DFT results

According to PET-OMat-S (machine-learned potential), the (010) surface of TaNb3As2P2 (Cm) (6.8 Å film) has a surface energy of 2.33 J/m2.
According to DFT-LDA, the (001) surface of RuBiO4 (P21/c) (7.3 Å film) (remark: doubtful: it includes the strain energy of another functional's geometry) has a surface energy of 0.96 J/m2.
According to r2SCAN meta-GGA, Au2GeBi2(010) surface (P-1) (film thickness 18.0 Å) has a surface energy of 0.45 J/m2.
At the HSE06 hybrid DFT level, the (010) surface plane of Y-Sc-Ir compound YScIr (Pnma) (film thickness 12.7 Å) (remark: doubtful: it includes the strain energy of another functional's geometry) shows a surface energy of 1.25 J/m2.
At the r2SCAN meta-GGA level, the (11-20) surface plane of Co-Pd-Ni compound CoPdNi3 (R3m) (film thickness 7.6 Å) shows a surface energy of 2.02 J/m2.
According to DFT (PBEsol), Cd3Mg2Se2Te3(100) surface (Imm2) (film thickness 6.7 Å) (remark: doubtful: the cells may differ in a second way, such as a distortion that only some of them made, so their differences needn't come from the stated change) has a surface energy of 0.35 J/m2.
According to PET-OMat-S (machine-learned potential), the (10-10) surface plane of Mg-Rh-Pt-In compound Mg3RhPt2In3 (P-62m) (film thickness 6.7 Å) has a surface energy of 1.00 J/m2.
According to PET-OMat-S (machine-learned potential), the (10-11) surface of Ag2CuAl2 (R-3m) (7.4 Å film) has a surface energy of 0.88 J/m2.